DFT results

Compound & Symmetry & Functional & ΔHf [eV atom⁻¹] \\
\hline
B2 CoFe & Pm3̄m & DFT (PBE) & -0.1 \\